Calculated properties

Crystal; Space group; Functional; Remark; Result
ZnSnSbP; Cc, no. 9; r²SCAN+rVV10; -; "κL along a at 300 K (BTE, r2SCAN) 13.44 W m-1 K-1; phonon thermal conductivity along b at 300 K from r²SCAN Boltzmann transport calculations 13.20 W m-1 K-1; lattice thermal conductivity along the c axis at 300 K (BTE, r2SCAN) 13.46 W m-1 K-1; phonon mean free path at which the normalized cumulative κL reaches 0.5 (BTE with r2SCAN, T = 300 K) 182.6 nm; Tr(κL)/3 of the isotopically pure material at 300 K (BTE, r2SCAN functional) 14.11 W m-1 K-1; four-phonon scattering fraction for heat-carrying modes at 300 K from the Boltzmann transport equation with r2SCAN 12.8 %"
verbeekite (palladium diselenide); -; r²SCAN+rVV10; -; bulk modulus B0 59 GPa
AlGe (20-21); P63/mmc, no. 194; DFT-r2SCAN; perhaps lowered by a distortion; specific surface energy 0.20 J/m²
Ti9SnO20; C2/m, no. 12; r²SCAN with the gap of HSE06, with independent particles; -; "highest principal refractive index n_max (λ → ∞) 2.49; effective single-oscillator energy 6.8 eV"